DFT results

Task: estimate the rev-vdW-DF2 result for an ordered monolayer of the phosphonic acid C10H6F17O3P (R-PO(OH)2 → RPO3H* + ½ H2, R = 1H,1H,2H,2H-perfluorodecyl) on Ta-terminated (0001) face of θ-TaN (3.84 molecules per nm², 2 per cell) (remark: a head's P has sunk onto the metal, so it's no plain phosphonate; a packing that reacted further is lower, so the layer may not last; a proton has passed between the heads, so the equation gives their average form).
Answer: N_gauche in the tails 1 per cell, average number of molecule–surface bonds 3 per molecule and average distance from the adsorbate's O to the surface Ta atoms it is bonded to 2.12 Å

Q: What does rev-vdW-DF2 give for an ordered monolayer of the sulfonic acid C18H38O3S (R-SO3H → RSO3* + ½ H2, R = octadecyl) on clean (100) facet of TiN (3.74 molecules per nm², 1 per cell)?
A: The N_gauche in the tails is 0 per cell, the average number of molecule–surface bonds is 2 per molecule and the average distance from the adsorbate's O to the surface Ti atoms it is bonded to is 2.08 Å.

Q: What does rev-vdW-DF2 give for an ordered monolayer of the phosphonic acid C8H19O3P (R-PO(OH)2 → RPO3* + H2, R = octyl) on bare Pt(111) surface (4.28 molecules per nm², 2 per cell)?
A: The N_gauche in the tails is 0 per cell, the average number of molecule–surface bonds is 3 per molecule and the average distance from the adsorbate's O to the surface Pt atoms it is bonded to is 2.07 Å.

Q: What does rev-vdW-DF2 give for an ordered monolayer of the thiol C12H26S (R-SH → RS* + ½ H2, R = dodecyl) on bare Re(0001) surface (3.81 molecules per nm², 1 per cell)?
A: The N_gauche in the tails is 0 per cell, the average number of molecule–surface bonds is 3 per molecule and the average distance from the adsorbate's S to the surface Re atoms it is bonded to is 2.59 Å.

Task: estimate the rev-vdW-DF2 result for an ordered monolayer of the phosphonic acid C8H19O3P (R-PO(OH)2 → RPO3H* + ½ H2, R = octyl) on bare RuAl(110) (3.99 molecules per nm², 1 per cell) (remark: r2SCAN+rVV10's magnetism here may be an artefact).
Answer: N_gauche in the tails 0 per cell, average number of molecule–surface bonds 2 per molecule, bond distance between the adsorbate O and the surface Al 1.89 Å and bond distance between the adsorbate O and the surface Ru 2.22 Å

Q: What does rev-vdW-DF2 give for an ordered monolayer of the thiol C10H5F17S (R-SH → RS* + ½ H2, R = 1H,1H,2H,2H-perfluorodecyl) on bare Nb(110) (2.61 molecules per nm², 1 per cell)?
A: The N_gauche in the tails is 1 per cell, the average number of molecule–surface bonds is 4 per molecule and the average distance from the adsorbate's S to the surface Nb atoms it is bonded to is 2.60 Å.

Task: estimate the rev-vdW-DF2 result for an ordered monolayer of the silanetriol C18H40O3Si (O-H* + R-Si(OH)3 → O-Si(OH)2R* + H2O, R = octadecyl) on Si(111), with one OH on each top Si atom (3.91 molecules per nm², 2 per cell) (remark: the silanes aren't cross-linked).
Answer: N_gauche in the tails 0 per cell, average number of molecule–surface bonds 1 per molecule and average distance from the adsorbate's Si to the surface O atoms it is bonded to 1.65 Å

Task: estimate the rev-vdW-DF2 result for an ordered monolayer of the thiol C12H26S (R-SH → RS* + ½ H2, R = dodecyl) on bare Cu(110) (5.58 molecules per nm², 1 per cell) (remark: without the metal adatoms that real thiolates bind).
Answer: N_gauche in the tails 0 per cell, average number of molecule–surface bonds 2 per molecule and average distance from the adsorbate's S to the surface Cu atoms it is bonded to 2.24 Å

Q: What does rev-vdW-DF2 give for an ordered monolayer of the sulfonic acid C8H18O3S (R-SO3H → RSO3* + H*, R = octyl, H* on a surface anion) on clean (110) facet of RuO2 (2.55 molecules per nm², 1 per cell) (remark: r2SCAN+rVV10's magnetism here may be an artefact; without spin, though the layer may be magnetic)?
A: The N_gauche in the tails is 0 per cell, the average number of molecule–surface bonds is 2 per molecule and the average distance from the adsorbate's O to the surface Ru atoms it is bonded to is 2.14 Å.

Q: What does rev-vdW-DF2 give for an ordered monolayer of the alcohol C18H38O (R-OH → RO* + H*, R = octadecyl, H* on a surface anion) on bare wurtzite ZnO(10-10) (4.47 molecules per nm², 3 per cell) (remark: protons moved, so the layer isn't quite the equation's product)?
A: The N_gauche in the tails is 0 per cell, the average number of molecule–surface bonds is 1 per molecule and the average distance from the adsorbate's O to the surface Zn atoms it is bonded to is 1.97 Å.

Q: What does rev-vdW-DF2 give for an ordered monolayer of the carboxylic acid C11H5F17O2 (R-COOH → RCOO* + ½ H2, R = 1H,1H,2H,2H-perfluorodecyl) on bare WC(0001), ending in W (2.73 molecules per nm², 1 per cell) (remark: a carboxylate has bent over, and binds through its carbon too)?
A: The N_gauche in the tails is 0 per cell, the average number of molecule–surface bonds is 5 per molecule, the average distance from the adsorbate's O to the surface W atoms it is bonded to is 2.01 Å and the average distance from the adsorbate's C to the surface W atoms it is bonded to is 2.49 Å.

Task: estimate the rev-vdW-DF2 result for an ordered monolayer of the aminosilane C8H21NSi (O-H* + R-SiMe2(NMe2) → O-SiMe2R* + HNMe2, R = butyl) on hydroxylated α-Al2O3(1-102), with 4.1 terminal OH and 4.1 bridging OH per nm² (2.05 molecules per nm², 1 per cell).
Answer: N_gauche in the tails 0 per cell, average number of molecule–surface bonds 1 per molecule and bond distance between the adsorbate Si and the surface O 1.66 Å